We ran G0W0@HSE06 on Tl₂GeCl₆ (space group Fm3̄m, #225) (start: HSE06) and found that its least direct gap by G0W0 from HSE06 is 4.47 eV and its excess of the least direct gap over the band gap by G0W0 from HSE06 is 0.22 eV.
We ran G0W0@HSE06 on ZnIn2SnN4 (space group Pmn21) (start: HSE06) and found that its least direct gap by G0W0 from HSE06 is 1.32 eV and its excess of the least direct gap over the band gap by G0W0 from HSE06 is 0.00 eV.